Simulation summary

Compound  Space group  Case  Functional  WF [eV]
(100)-oriented Magnéli phase W₁₀O₂₉ surface  -  terminated by WO₂ over O and WO  r2SCAN meta-GGA  4.66
(103)-oriented Ni₂CaP₂ surface  I4/mmm  terminated by Ni over P  r2SCAN meta-GGA  3.75